HISS run on cesium hexafluoroiodate(V) (CsIF6) (R-3, #148), (11-20) surface, 4.1 Å film finished: electron affinity = 3.07 eV
HSE06 run on Mg2TaN3 (010) (C2/m, #12), 13.9 Å film finished: electron affinity = 3.88 eV
PBEsol run on RbMo3Se3 (0001) (P63/m, #176), 4.5 Å film finished: electron affinity = 4.16 eV
HLE16 run on ordered In0.2Ga0.8Sb (100) (Imm2, #44), 6.6 Å film finished: electron affinity = 4.88 eV
PBEsol+D3 run on Ga4AlN3P2 (100) (C2, #5), 15.4 Å film finished: electron affinity = 4.81 eV
r²SCAN run on InAl4AsSb4 (R3m), (11-20) surface, 4.3 Å film finished: electron affinity = 3.62 eV
r²SCAN run on Rb2PoBr6 (Fm-3m), (111) surface, 6.2 Å film finished: electron affinity = 3.66 eV
PBEsol run on VCdI4, nanosheet finished: electron affinity = 4.34 eV
PBEsol run on Cd4HgS3Se2 (R3m), (010) surface, 6.3 Å film finished: electron affinity = 4.27 eV
PBEsol run on Cs2SnCl2I2 (100) (I4/mmm, #139), 11.1 Å film finished: electron affinity = 2.91 eV
EV93 run on La3CuO6 (P2/m), (110) surface, 6.3 Å film finished: electron affinity = 3.46 eV
r²SCAN run on ordered Hg0.4Zn0.6S0.8Se0.2 (010) (Cm, #8), 3.9 Å film finished: electron affinity = 3.79 eV
MS0 run on ordered Cd0.8Zn0.2Se0.2Te0.8 (010) (Cm, #8), 4.5 Å film finished: electron affinity = 3.32 eV
PBEsol run on K2LiScCl6 (I4/m), (100) surface, 6.9 Å film finished: electron affinity = 2.51 eV
rVV10 run on CrS2 (R3m), sheet, 2 layers finished: electron affinity = 5.19 eV
r²SCAN run on K2BeO2 (P21/c), (010) surface, 11.5 Å film finished: electron affinity = 1.00 eV
HSE12s run on BaZrN2 (P4/nmm), (100) surface, 8.3 Å film finished: electron affinity = 1.16 eV
r2SCAN+rVV10 run on ZnTe (P6422), (11-20) surface, 11.4 Å film finished: electron affinity = 4.30 eV; vs measured: ZnTe (cubic, F-43m): electron affinity 3.5 eV
HSE06 run on HgGa2Se2 (010) (C2/m, #12), 5.6 Å film finished: electron affinity = 4.09 eV
MS-B86bl run on BaCu2Se2 (11-20) (P-3m1, #164), 4.2 Å film finished: electron affinity = 1.81 eV
r²SCAN run on Al2GeO5 (001) (Cmcm, #63), 9.4 Å film finished: electron affinity = 3.87 eV
r²SCAN run on magnesium telluride (MgTe) (P42/mnm, #136), (100) surface, 3.9 Å film finished: electron affinity = 2.58 eV
HSE06 run on BeCdSe2 (010) (Pmc21, #26), 20.9 Å film finished: electron affinity = 3.32 eV
r2SCAN+D3(BJ) run on Cs2PdBi2 (010) (Cmcm, #63), 22.7 Å film finished: electron affinity = 1.66 eV